{"compound": "Ag₈CrHg₇Sb₈Se₁₆", "space_group": "P1, no. 1", "method": "r²SCAN+rVV10, under hydrostatic pressure", "B (hydrostatic compression) [GPa]": 19}